[HSE] model 2 of the a-SiO2/a-InGaZnO4 interface with a nearby O vacancy and added F, 6.6 Å from interface 1 on the amorphous InGaZnO4 side (remark: one site in one model; not checked against measurements): energy to release F to an interstitial site 7.0 Å into amorphous InGaZnO4, Fermi level at the CBM of amorphous InGaZnO4 = 2.14 eV